Calculated properties

* tetragonal MgGaN in P4/nmm: r²SCAN percent change of axes for 1 percent of volume (a) 0.39, percent change of axes for 1 percent of volume (c) 0.22
* tetragonal B2CS in I-42d: r²SCAN elastic constant (C11) 474 GPa, elastic constant (C12) 72.7 GPa, elastic constant (C13) 98.8 GPa, elastic constant (C33) 494 GPa, elastic constant (C44) 251 GPa, elastic constant (C66) 237 GPa